Calculated properties

Experiment gives Ba0.5Sr0.5TiO3 (alloy, Pm-3m) an optical gap of 3.2 eV (film, spin-coated at 8000 rpm on Si(100), annealed 850 C, reflectance Tauc plot). Within GGA-PBEsol, BaSrTi2O6 [R3m] (+1.5% biaxial strain in the (0001) plane, other dimensions held) is found to have a calculated VBM–CBM gap of 2.22 eV.

Experiment gives Bi1 Ge1 Sb1 Te4 (R-3m) a band gap of 0.2 eV (trigonal). Bi1 Ge1 Sb1 Te4 [R3̄m, #166] was studied in LDA, where its calculated VBM–CBM gap equals 0.36 eV.